compound  symmetry  case  functional  remark  result
3C-silicon carbide  -  vacancy–N defect pair (V_C–N_C), 3C structure, spin-1/2 center with net charge 0 and roughly Cs symmetry  HSE06 hybrid DFT  -  total spin population on the C atoms 0.35 electrons; total spin population on the N atoms -0.01 electrons; total spin population on the Si atoms 0.65 electrons
monoclinic HfO2  P21/c  interstitial C, charge +3, spin 1/2, about C1 symmetry  DD-PBE0 on HSE06 geometries  this charge is never the stable one  total spin population on the C atoms 0.60 electrons; total spin population on the Hf atoms 0.04 electrons; total spin population on the O atoms 0.36 electrons
low quartz (silica)  -  C–C defect pair (C_Si–C_Si), charge state +1, total spin 1/2, approximate point group C1  r²SCAN on HSE06 geometries  -  total spin population on the C atoms 0.00 electrons; total spin population on the O atoms 1.00 electrons; total spin population on the Si atoms 0.00 electrons
diamond cubic silicon  Fd-3m  H–C defect pair (H_i–C_Si), q = 0, S = 1/2, approximately C_3v symmetry  HSE06 hybrid DFT  -  total spin population on the C atoms 0.06 electrons; total spin population on the H atoms 0.13 electrons; total spin population on the Si atoms 0.81 electrons
diamond (carbon)  -  H–C defect pair (H_i–C_i), 0 charge state, S = 1/2, symmetry close to Cs  HSE06 hybrid DFT  -  total spin population on the C atoms 1.00 electrons; total spin population on the H atoms 0.00 electrons
wurtzite zinc oxide  -  C at the O position (C_O), q = +1, S = 3/2, approximately C_3v symmetry  r²SCAN on HSE06 geometries  this charge is never the stable one  total spin population on the C atoms 1.88 electrons; total spin population on the O atoms 0.64 electrons; total spin population on the Zn atoms 0.48 electrons
monoclinic zirconia  -  C interstitial (C_i), charge state +3, total spin 1/2, approximate point group C1  r²SCAN on HSE06 geometries  this charge is never the stable one  total spin population on the C atoms 0.59 electrons; total spin population on the O atoms 0.35 electrons; total spin population on the Zr atoms 0.06 electrons
HfZrO4  Pc  C on O's site, polar orthorhombic phase, Hf and Zr in alternate (001) planes, charge -1, spin 1/2, on the O site with 2 Hf and 2 Zr at a mean 2.19 Å, about C1 symmetry  PBEsol on HSE06 geometries  this charge is never the stable one  total spin population on the C atoms 0.61 electrons; total spin population on the Hf atoms 0.05 electrons; total spin population on the O atoms 0.24 electrons; total spin population on the Zr atoms 0.10 electrons